DFT results

Cr substituting for W in WTi2SiC4 in P3m1 (1 in 4) was studied in HSE06, where its substitution energy equals -0.7 eV.